Calculated properties

[r2SCAN+rVV10] Sb2TeSe5 in Cmcm, (010) surface, ending in 2 Se over 2 Se and 2 Sb: γ_surf = 0.2 J/m^2
[r2SCAN+rVV10 with HSE06 band edges] HgZnSe2 in Pna21, interstitial Se, in the growth that favours it most: E_f(q = +2, E_F = E_VBM) = 1.01 eV, E_f(q = +1, E_F = E_VBM) = 1.19 eV, E_f(q = 0, E_F = E_VBM) = 1.53 eV
[r²SCAN] MgHf3N4 in Pm-3m, (110) surface, ending in half a plane of Hf2N2 over MgHfN2: vacuum work function = 2.1 eV
[r²SCAN] IrTaO4 in I41md: enthalpy of formation = -2.1 eV per atom
[r2SCAN+rVV10] ordered Sr0.2Ca0.8Se (31-2) in No. 12, top layer SrCa4Se5, then SrCa4Se5: average surface stress (f_xx + f_yy)/2 (positive in tension) = 0.9 N/m
[r2SCAN with HSE06 band edges] La2W2O9 in No. 2, point defect W_i: number of unpaired electrons in the +6 charge state = 0.00, number of unpaired electrons in the +5 charge state = 1, number of unpaired electrons in the +4 charge state = 0.00, number of unpaired electrons in the +3 charge state = 1, number of unpaired electrons in the +2 charge state = 0.00, number of unpaired electrons in the +1 charge state = 1
[r2SCAN with HSE06 band edges] SrO3 in No. 41, point defect Cl_O, site 8b at 0.12 0.14 0.62 (remark: further charges may be stable): number of unpaired electrons in the 0 charge state = 1, number of unpaired electrons in the -1 charge state = 0.00
[r2SCAN+rVV10 with HSE06 band edges] InSbS3 in No. 62, point defect S_i, in the growth that favours it most (remark: further charges may be stable): formation energy with the Fermi level at midgap = 1.15 eV
[r2SCAN with HSE06 band edges] Al6C3N2 in No. 166, point defect Si_Al, site 6c at 0 0 0.19, in the growth that favours it most (remark: further charges may be stable; Its formation energy is below zero at every Fermi level, so either the crystal takes up this defect in bulk, or a competing phase that would limit it isn't listed): formation energy with the Fermi level at midgap = -1.11 eV
[r²SCAN] Sc2CoAl8 (113) in No. 123, top layer 2 Al, then ScAl: γ_surf = 1.6 J/m^2
[HSE06] MgSnSb2 in No. 122, point defect Al_Sn: trap level E_t − E_v (0/1-) = 0.02 eV, trap depth E_c − E_t (0/1-) = 1.00 eV
[r²SCAN] SrCuSeF (101) in No. 129, top layer Se, then CuF: γ_surf = 0.6 J/m^2
[r²SCAN] ordered MgSe0.5S0.5 (10-14) in No. 166, top layer Mg2SeS, then Mg2SeS, from the bulk band edges: IP = 5.3 eV
[HSE06] BaSnO2 in P21/c, (001) surface, ending in O over Ba2Sn2O2, from the bulk band edges: IP = 3.6 eV
[r2SCAN+U] lithium iron silicate (010) in No. 31, top layer 2 Li, then 2 O, from the bulk band edges: electron affinity χ = 1.3 eV
[r²SCAN] Hf5Si4 in P41212, (100) surface, ending in Si over half a plane of Hf and Hf2Si: perpendicular relaxation of the outermost silicon atoms away from the slab's central plane = 0.03 angstrom